Computed values

Q: What does PBE+D3(BJ) give for Bi₂Sb₂STe₅ (space group C2/m)?
A: The minimum first-shell coordination distance d_min of Te is 2.992 Å and the distance from Te to its farthest first-shell neighbor is 3.158 Å.

Q: What does PBE+D3(BJ) give for In₃Ga₅TeSe₇ (space group Cm)?
A: The minimum first-shell coordination distance d_min of Te is 2.635 Å and the distance from Te to its farthest first-shell neighbor is 2.791 Å.

Q: What does GGA-PBEsol give for Ge₃Sb₂Se₃Te₃ (space group C2/m)?
A: The minimum first-shell coordination distance d_min of Te is 2.874 Å and the distance from Te to its farthest first-shell neighbor is 3.022 Å.

Q: What does r2SCAN+D3(BJ) give for Mo₂SSe₂Te (space group P2₁/m)?
A: The minimum first-shell coordination distance d_min of Te is 2.711 Å and the distance from Te to its farthest first-shell neighbor is 2.718 Å.

Q: What does r²SCAN give for Ag₄SeTe (space group Pc)?
A: The minimum first-shell coordination distance d_min of Te is 2.772 Å and the distance from Te to its farthest first-shell neighbor is 3.203 Å.

Q: What does PBE+D3(BJ) give for BiSb₅Te₉ (space group Cm)?
A: The minimum first-shell coordination distance d_min of Te is 2.991 Å and the distance from Te to its farthest first-shell neighbor is 3.208 Å.

Task: estimate the GGA-PBEsol result for Sn3Sb2Te6 (space group C2/m).
Answer: minimum first-shell coordination distance d_min of Te 2.989 Å and distance from Te to its farthest first-shell neighbor 3.174 Å

Task: estimate the PBE+D3(BJ) result for InTe (indium(II) telluride) (space group C2/m).
Answer: minimum first-shell coordination distance d_min of Te 2.905 Å and distance from Te to its farthest first-shell neighbor 2.930 Å

Q: What does GGA-PBEsol give for Ge₂Sb₂Te₅ (GST-225) (space group Cm)?
A: The minimum first-shell coordination distance d_min of Te is 2.741 Å and the distance from Te to its farthest first-shell neighbor is 3.212 Å.

Q: What does PBE+D3(BJ) give for HfSeTe (space group C2/m)?
A: The minimum first-shell coordination distance d_min of Te is 2.884 Å and the distance from Te to its farthest first-shell neighbor is 2.886 Å.

Task: estimate the GGA-PBEsol result for In₄TeSeS₂ (space group Pm).
Answer: minimum first-shell coordination distance d_min of Te 2.815 Å and distance from Te to its farthest first-shell neighbor 2.878 Å

Task: estimate the GGA-PBEsol result for SnPbSeTe (space group P2₁/m).
Answer: minimum first-shell coordination distance d_min of Te 3.120 Å and distance from Te to its farthest first-shell neighbor 3.211 Å

Q: What does r2SCAN+rVV10 give for Ge₄SSeTe₂ (space group Pm)?
A: The minimum first-shell coordination distance d_min of Te is 2.725 Å and the distance from Te to its farthest first-shell neighbor is 2.757 Å.

Q: What does rev-vdW-DF2 give for Pd2TeSe3 (space group Pc)?
A: The minimum first-shell coordination distance d_min of Te is 2.658 Å and the distance from Te to its farthest first-shell neighbor is 2.717 Å.

Q: What does PBE+D3(BJ) give for BiSbGa₂Te₆ (space group Pm)?
A: The minimum first-shell coordination distance d_min of Te is 2.785 Å and the distance from Te to its farthest first-shell neighbor is 3.173 Å.

Q: What does rev-vdW-DF2 give for Mo₄STe₇ (space group Pm)?
A: The minimum first-shell coordination distance d_min of Te is 2.719 Å and the distance from Te to its farthest first-shell neighbor is 2.755 Å.

Task: estimate the PBE+D3(BJ) result for BiSbTe₃ (space group P2₁/m).
Answer: minimum first-shell coordination distance d_min of Te 2.939 Å and distance from Te to its farthest first-shell neighbor 3.226 Å

Q: What does rev-vdW-DF2 give for WMo₃S₃Te₅ (space group Pm)?
A: The minimum first-shell coordination distance d_min of Te is 2.711 Å and the distance from Te to its farthest first-shell neighbor is 2.747 Å.

Task: estimate the r²SCAN result for HgZn₅Te₆ (mercury zinc telluride) (space group Cm).
Answer: minimum first-shell coordination distance d_min of Te 2.632 Å and distance from Te to its farthest first-shell neighbor 2.818 Å

Q: What does PBE+D3(BJ) give for NbW3Se4Te4 (space group Pm)?
A: The minimum first-shell coordination distance d_min of Te is 2.724 Å and the distance from Te to its farthest first-shell neighbor is 2.757 Å.

Q: What does rev-vdW-DF2 give for Ge4S2SeTe (space group Pm)?
A: The minimum first-shell coordination distance d_min of Te is 2.789 Å and the distance from Te to its farthest first-shell neighbor is 3.290 Å.

Task: estimate the GGA-PBEsol result for CdMnSeTe (space group Cm).
Answer: minimum first-shell coordination distance d_min of Te 2.674 Å and distance from Te to its farthest first-shell neighbor 2.791 Å

Q: What does PBE+D3(BJ) give for Mo2TeS3 (space group Cm)?
A: The minimum first-shell coordination distance d_min of Te is 2.700 Å and the distance from Te to its farthest first-shell neighbor is 2.705 Å.

Task: estimate the rev-vdW-DF2 result for PtPdTeSe₃ (space group Pc).
Answer: minimum first-shell coordination distance d_min of Te 2.593 Å and distance from Te to its farthest first-shell neighbor 2.629 Å

Q: What does PBE+D3(BJ) give for WSeTe (space group Pm)?
A: The minimum first-shell coordination distance d_min of Te is 2.702 Å and the distance from Te to its farthest first-shell neighbor is 2.819 Å.

Task: estimate the GGA-PBEsol result for Hg₂ZnTe₃ (mercury zinc telluride) (space group C2).
Answer: minimum first-shell coordination distance d_min of Te 2.638 Å and distance from Te to its farthest first-shell neighbor 3.080 Å

Q: What does r²SCAN give for Ge₈S₃Se₂Te₃ (space group C2/m)?
A: The minimum first-shell coordination distance d_min of Te is 2.819 Å and the distance from Te to its farthest first-shell neighbor is 3.136 Å.

Task: estimate the GGA-PBE result for Cd₄SSeTe₂ (space group Pm).
Answer: minimum first-shell coordination distance d_min of Te 2.798 Å and distance from Te to its farthest first-shell neighbor 2.859 Å

Q: What does PBE+D3(BJ) give for ZrSnTe₄ (zirconium tin telluride) (space group P2/m)?
A: The minimum first-shell coordination distance d_min of Te is 2.889 Å and the distance from Te to its farthest first-shell neighbor is 3.052 Å.

Q: What does GGA-PBE give for Cd₄SSe₂Te (space group Pm)?
A: The minimum first-shell coordination distance d_min of Te is 2.802 Å and the distance from Te to its farthest first-shell neighbor is 2.845 Å.